Simulation summary

MACE-MPA-0 (machine-learned potential) run on CdZnSeTe in P3m1 finished: atomic volume = 29.9 Å³ per atom